Simulation summary

Task: estimate the HSE06 hybrid DFT result for Au2Cu3NiSn2 (Amm2).
Answer: volume per atom 15.7 A^3/atom

Q: What does r2SCAN meta-GGA give for Sr2MnO3 (C2/c) (+2% biaxial strain in the (001) plane) (remark: not the ground state)?
A: The electron effective mass m* is 0.40 mₑ.